According to r²SCAN with HSE06 band edges, an yttrium vacancy (VY) in La3YO6 (R-3) (Wyckoff position 3a (0, 0, 0)) (remark: further charges may be stable) has a (3−/0) CTL above the VBM of 1.57 eV and a (3−/0) CTL below the CBM of 3.82 eV.
At the DFT-HSE06 level, hydrogen in an interstitial position (H(i)) in cadmium cyanamide (CdCN2) (R-3m) shows a (−/+) CTL above the VBM of 2.14 eV and a (−/+) CTL below the CBM of 1.49 eV.